When an interstitial H2O (molecular or as 2 OH) in low-density amorphous InGaZnO4 (ρ = 5.53 g/cm³) (mean of void-adjacent sites) is calculated with HISS (remark: a learned potential made the glass; not checked against measurements, and a related check on crystals missed), the energy as two hydroxyls less that as the whole molecule is -0.45 eV.